Computed values

With PBEsol, we obtain for the noncentrosymmetric orthorhombic Pca2₁ polymorph of ZrO2 (epitaxially strained to the (001) plane of the polar phase at -3% biaxial strain, in its own lowest-energy orientation) (remark: not checked against measurements) a shortest edge of the pseudocubic cell of 4.899 Å, a middle edge of the pseudocubic cell of 5.099 Å and a longest edge of the pseudocubic cell of 5.313 Å.

With r2SCAN+rVV10//rev-vdW-DF2, we obtain for adsorbed CHOH on the Si-terminated (011) facet of PtSi (axes chosen so that b < a < c) (remark: the same calculation in rev-vdW-DF2 missed its lab check) a formation energy (against CH4(g), H2O(g) and H2(g)) of 1.60 eV.